r²SCAN gives amorphous SnO₂-GeO₂-WO₃ (30 mol% GeO₂ and 11 mol% WO₃, balance SnO₂) (remark: a learned potential made the glass) a static dielectric constant of 12.1.
r²SCAN gives amorphous SnO₂-ZnO-ZrO₂-HfO₂ (30 mol% ZnO, 23 mol% ZrO₂ and 14 mol% HfO₂, balance SnO₂) (remark: a learned potential made the glass) a static dielectric constant of 17.8.
r²SCAN+rVV10 gives amorphous Al₂O₃-SiO₂-Bi₂O₃ (30.5 mol% SiO₂ and 12.7 mol% Bi₂O₃, balance Al₂O₃) (remark: a learned potential made the glass) a density of 4.184 g/cm³, a Young's modulus of 113 GPa, a mean coordination of the cations of 4.63, a mean bond length of 1.891 Å and a formation energy of -2.90 eV/atom.
r²SCAN+rVV10 gives amorphous Hf₀.₇₃Si₀.₂₇O₂ (remark: a learned potential made the glass) a density of 7.466 g/cm³, a Young's modulus of 118 GPa, a mean coordination of the cations of 5.68, a mean bond length of 2.012 Å and a formation energy of -3.49 eV/atom.
r²SCAN with HSE06's shift gives amorphous Zn41Ga32In27 oxide (remark: a learned potential made the glass) a refractive index at 633 nm of 2.018.
r²SCAN with HSE06's shift gives amorphous Ge₁₆In₁₃Te₇₁ (remark: a learned potential made the glass; this method failed a lab check: Tauc gap, between like materials) a calculated Tauc gap of 0.647 eV.
r²SCAN gives amorphous Fe59Y21P20 (remark: a learned potential made the glass) a density of 5.860 g/cm³, a mean bond length of 2.761 Å and a formation energy of -0.370 eV/atom.
r²SCAN predicts that amorphous Co₂₁Nb₁₉Ni₄₁Ta₁₉ (remark: a learned potential made the glass) has a density of 10.98 g/cm³, a mean coordination of 12.3, a mean bond length of 2.667 Å and a formation energy of -0.0700 eV/atom.